Calculated properties

According to LAK + defect scattering theory, Ta_Mo in cubic molybdenum in Im-3m (remark: spin-orbit coupling would change it) has a dilute-limit defect resistivity per at.% of 0.373 μΩ cm per at.%.